[LDA] layered hexagonal phase of Al0.67Sc0.33N with an yttrium cation fraction of 8.33%, constrained to stay flat, clamped to the wurtzite phase's (0001) plane at +3% biaxial strain, one quasi-random Al28Sc16Y4N48 cell (remark: not checked against measurements): a-axis lattice parameter = 3.409 Å, lattice constant c = 4.373 Å